Computed values

GGA-PBEsol run on MgZn2O3 (space group P-3m1) finished: energy per atom referenced to the Imm2 structure = 27.32 meV atom⁻¹